First-principles data

| Crystal | Space group | Case | Functional | Remark | Result |
|---|---|---|---|---|---|
| ordered WMo2TiSe7.5S0.5 | P1 | - | r2SCAN+D3(BJ) | - | N(E) within ~0.4 eV of E_F 0.325 states/eV per atom |
| In6GaP4As3 | Cm | Sn substituting for As (next to 4 In), 1 in 9 | HSE06 | - | substitution energy 1.89 eV |
| intermetallic Sr2Au3AgGa4 | P-4m2 | - | TM | - | N(E) within ~0.4 eV of E_F 0.466 states/eV per atom |
| intermetallic LaAu2(110) | Imma | thickness t = 9.8 Å | MS-PBEl | - | WF 3.24 eV |
| intermetallic NbSn5 | Pmma | vanadium at the niobium position, substitution level 1/4 | MACE-MPA-0 (machine-learned potential) | doubtful: it relaxed to a cell whose proportions differ from the given one's by over 8% | substitution energy 0.53 eV |
| potassium sodium osmium chloride (KNaOsCl6) | P312 | - | CAM-B3LYP | - | maximum local spin moment 1.661 μB |
| thortveitite (Sc2Si2O7) | C2/m | Ru substituting for Sc, 1 in 8 | HSE06 | - | substitution energy 8.26 eV |
| cesium zinc arsenide (CsZnAs) | P-6m2 | (11-20) slab, thickness t = 8.4 Å | vdW-DF3-opt1 | - | E_vac − E_VBM 3.37 eV |
| ordered Mg0.25Zn0.75S0.5Te0.5 | Pm | - | PBEsol | - | average distance between Te and its 4 nearest neighbours 2.651 Å |
| ordered In0.75Ga0.25P0.5Sb0.5 | R3m | neutral indium-on-gallium antisite (InGa), 32-atom supercell, elemental reference states | HSE06 | doubtful: it includes the strain energy of another functional's geometry | energy of formation 0.30 eV |
| lanthanum rhodium germanide (LaRhGe) | C2/m | - | PBEsol | - | compression modulus 82 GPa |
| Pd8Zn3 | C2/m | - | r²SCAN | - | N(E) within ~0.4 eV of E_F 0.721 states/eV per atom |
| MgCdSTe | R3m | - | HISS+SOC | - | calculated E_g 1.21 eV |
| scheelite hafnium germanate | - | magnesium at the hafnium position (MgHf), substitution level 1/4 | r²SCAN | - | cell spin magnetic moment 2 μB; maximum local spin moment 0.229 μB |
| intermetallic WCu4Al3(110) | P4/mmm | thickness t = 9.7 Å | r2SCAN+SOC | - | WF 4.46 eV |
| In5AlN6 | P3m1 | neutral In vacancy (site 4 of 5), 36-atom cell | PBEsol | - | cell spin magnetic moment 2.999 μB; maximum local spin moment 0.483 μB |
| intermetallic CoPt2Cu(10-10) | R-3m | thickness t = 7.8 Å | PBEsol | - | total magnetic moment per atom 0.63 μ_B/atom |
| magnesium cadmium zinc selenide (MgCd2Zn3Se6) | Cm | - | r2SCAN+SOC | - | formation energy -0.90 eV per atom |
| intermetallic LaPdAgSn2(100) | P4/nmm | thickness t = 6.8 Å | r²SCAN | - | surface energy per unit area 1.05 J/m² |
| ordered FeSi0.25Ge0.75 | R3 | - | PBEsol | - | N(E) within ~0.4 eV of E_F 0.865 states/eV per atom; spin polarisation near the Fermi level -40.48 %; maximum local spin moment 1.087 μB; ΔE_mix vs. P213 FeSi and P213 FeGe 21.43 meV/atom |
| intermetallic TaIrRh | P63/mmc | neutral rhodium monovacancy (VRh), 36-atom supercell, elemental reference states | HSE06 | doubtful: it includes the strain energy of another functional's geometry | energy of formation 1.15 eV |
| intermetallic Sc4AgZnGa2 | R-3m | neutral gallium monovacancy (VGa), periodic cell with 32 atoms | r2SCAN+SOC | - | N(E) within ~0.4 eV of E_F 0.752 states/eV per atom |
| RbO3 (rubidium ozonide) | P21/c | (001) slab, thickness t = 11.2 Å | PBEsol | - | EA 3.35 eV |
| titanium cobalt germanide (Ti4Co7Ge6) | Im-3m | - | r2SCAN-L | - | N(E) within ~0.4 eV of E_F 0.785 states/eV per atom |